1. Ba3AgSb2O9 (No. 164): DFT (r2SCAN) absolute value of the spin moment μS at the Ag site (SOC included) 0.45 μ_B
2. Yb6Mn23 (No. 225): DFT (r2SCAN) absolute value of the spin moment μS at the Yb site (SOC included) 0.15 μ_B, net μ_spin (SOC) 29.66 μB per formula unit
3. K2AmF6 (No. 71): DFT (r2SCAN) absolute value of the spin moment μS at the Am site (SOC included) 4.38 μ_B
4. PuAuBi2 (P4/nmm): r2SCAN+rVV10 absolute value of the spin moment μS at the Pu site (SOC included) 4.96 μ_B
5. Sr3Fe2SnO9 (No. 164): r2SCAN+U absolute value of the spin moment μS at the Fe site (SOC included) 3.50 μ_B, net μ_spin (SOC) 8.00 μB per formula unit
6. Yb5Ge3 (P63/mcm): DFT (r2SCAN) absolute value of the spin moment μS at the Yb site (SOC included) 0.21 μ_B, net μ_spin (SOC) 1.11 μB per formula unit
7. BiMgPtO6 (No. 102): DFT (r2SCAN) absolute value of the spin moment μS at the Pt site (SOC included) 0.24 μ_B
8. NaHg2MnCl8 (No. 2): r2SCAN+U+rVV10 absolute value of the spin moment μS at the Mn site (SOC included) 3.76 μ_B, net μ_spin (SOC) 4.00 μB per formula unit
9. RbMnUTe5 (Pmma): r2SCAN+rVV10 absolute value of the spin moment μS at the Mn site (SOC included) 3.88 μ_B, absolute value of the spin moment μS at the U site (SOC included) 1.99 μ_B
10. GdCoOs (Imma): DFT (r2SCAN) absolute value of the spin moment μS at the Gd site (SOC included) 7.22 μ_B, absolute value of the spin moment μS at the Co site (SOC included) 1.71 μ_B, absolute value of the spin moment μS at the Os site (SOC included) 0.41 μ_B, net μ_spin (SOC) 5.54 μB per formula unit
11. RaGd2F8 (No. 12): DFT (r2SCAN) absolute value of the spin moment μS at the Gd site (SOC included) 6.84 μ_B, net μ_spin (SOC) 13.94 μB per formula unit
12. Na2NpO3 (No. 12): DFT (r2SCAN) absolute value of the spin moment μS at the Np site (SOC included) 2.46 μ_B
13. Cs2NaGdSb2 (Ibam): r2SCAN+rVV10 absolute value of the spin moment μS at the Gd site (SOC included) 7.09 μ_B
14. Cs3Pu2Cl7 (No. 139): r2SCAN+rVV10 absolute value of the spin moment μS at the Pu site (SOC included) 5.14 μ_B, net μ_spin (SOC) 11.72 μB per formula unit
15. TiAg3Au6 (No. 11): DFT (r2SCAN) absolute value of the spin moment μS at the Ti site (SOC included) 0.73 μ_B
16. Gd2Sc2Tl2O (I4/mmm): DFT (r2SCAN) absolute value of the spin moment μS at the Gd site (SOC included) 7.04 μ_B
17. CrPaSe4 (No. 15): DFT (r2SCAN) absolute value of the spin moment μS at the Cr site (SOC included) 2.88 μ_B, net μ_spin (SOC) 2.99 μB per formula unit
18. Tl3La2US6 (No. 12): r2SCAN+rVV10 absolute value of the spin moment μS at the U site (SOC included) 2.34 μ_B
19. SrGaOsO5 (No. 15): DFT (r2SCAN) absolute value of the spin moment μS at the Os site (SOC included) 1.13 μ_B
20. Fr2Pt3O8 (No. 12): DFT (r2SCAN) absolute value of the spin moment μS at the Pt site (SOC included) 0.20 μ_B
21. RbPb2PuBr8 (P2/m): r2SCAN+rVV10 absolute value of the spin moment μS at the Pu site (SOC included) 4.64 μ_B, net μ_spin (SOC) 4.86 μB per formula unit
22. Sc2MgHf2 (No. 164): DFT (r2SCAN) absolute value of the spin moment μS at the Sc site (SOC included) 0.26 μ_B
23. W5MoCr4 (No. 123): DFT (r2SCAN) absolute value of the spin moment μS at the Cr site (SOC included) 0.09 μ_B, net μ_spin (SOC) 0.16 μB per formula unit
24. Mn2Au3 (No. 139): DFT (r2SCAN) absolute value of the spin moment μS at the Mn site (SOC included) 4.19 μ_B